Computed values

W3MoS8 (Imm2), +2% uniaxial strain along [100] / vdW-DF-cx (remark: doubtful) / mean electron effective mass: 0.60 electron masses
BaSrZr₂O₆ (Cmcm, #63) / r²SCAN / mean electron effective mass: 0.60 electron masses
ScNbO₄ (I4̄m2, #119) / r²SCAN (remark: doubtful) / mean electron effective mass: 0.51 electron masses
Na₂TaNbO₆ (Pmm2, #25) / r²SCAN (remark: doubtful) / mean electron effective mass: 0.45 electron masses
LiNbCl₆ (R3̄, #148), -0.8% [0001] uniaxial strain / GGA-PBEsol / mean electron effective mass: 1.44 electron masses
CdTeMoO6 (P-421m), -1.5% biaxial strain in the (001) plane / GLLB-SC / mean electron effective mass: 1.69 electron masses
Cs₂LiIrC₆N₆ (Fm3̄m, #225), +3.6% biaxial strain parallel to (001), zero out-of-plane strain / mBJ (remark: doubtful) / mean electron effective mass: 2.22 electron masses
KLuF₄ (R3̄m, #166) / GGA-PBEsol / mean electron effective mass: 0.52 electron masses
GaBO₃ (R3̄c, #167), cell parameters taken from AlBO₃ / GGA-PBE / mean electron effective mass: 0.61 electron masses
Cs2ClBr (P4mm) / GGA-PBEsol / mean electron effective mass: 0.33 electron masses
VCoSi (F4̄3m, #216) / GGA-PBE / mean electron effective mass: 0.35 electron masses
In2Al5As5Sb2 (R3m), -1% biaxial strain in the (0001) plane / GGA-PBE / mean electron effective mass: 0.05 electron masses